## interstitial H near the interface of amorphous ZrO2 on amorphous Al2O3, 2.8 Å into the amorphous ZrO2 from interface 1, bonded to 1 O at charge +1, bonded to 2 Zr at charge -1
TASK results
remark: one site in one model; a metastable level in HSE06; the H stays a proton, with its electrons on the stack's own atoms; the same calculation in HSE06 missed its lab check
0/-1 trap level above the valence band edge of amorphous ZrO2: 2.71 eV